First-principles data

| Formula | Case | Method | Remark | Bond distance R(C–N) [Å] | d(C–C) [Å] | z coordinate relative to the highest non-hydrogen atom of the slab without adsorbate [Å] |
|---|---|---|---|---|---|---|
| hydroxylated hexagonal La2O3(0001), with 10.0 OH per nm² | C atom (in C6H6N; bonded to N and 2 C) of the adsorbed product of the step OH* + aniline → NHPh* + H2O, coverage 0.83 per nm² | r2SCAN+rVV10 | one of several forms of this termination; the surface is metastable, as it has a lower form; the product may have lower forms | 1.36 | 1.42 | 1.4 |